Simulation summary

compound	symmetry	case	theory	remark	calculated band-gap energy [eV]	expt.
tetragonal OSYb2	P4/mmm, No. 123	-	hybrid DFT (HSE06)	4f levels left out	3.21	-
tetragonal ordered In0.5Ga0.5Bi(001)	P-4m2, No. 115	4.8 Å thick film	WC	-	0.00	-
orthorhombic TiW2(010)	Cmmm, No. 65	6.7 Å thick film	DFT (r2SCAN)	-	0.00	-
orthorhombic CaSO3 (calcium sulfite)	Pnma, No. 62	-	DFT (r2SCAN)	-	4.85	-
rock-salt yttrium nitride	-	-	DFT (LDA)	doubtful: the gap is so narrow that the bands may be crossed or inverted	0.12	band gap 1.5 eV
tetragonal AgTi2(110)	I4/mmm, No. 139	4.0 Å thick film	LDA (VWN)	-	0.00	-
monoclinic PtSe4Sn	P21/m, No. 11	two-dimensional structure, 1 layer thick	GLLB-SC	-	1.85	-
rhombohedral Sb2Se2Te	R3m, No. 160	two-dimensional structure, 3-layer slab	r2SCAN+D3(BJ)	doubtful: the gap is so narrow that the bands may be crossed or inverted	0.10	-
rhombohedral AlInS3	R32, No. 155	-	HSE06@PBE	-	2.53	-
B2NP	-	two-dimensional structure	PW91	-	1.79	-
B2 MgLi	Pm-3m	(110) surface, 14.5 Å film	DFT-PBEsol	-	0.00	-
tetragonal Ca4OPSb	I4mm, No. 107	-	DFT (LDA)	-	1.01	-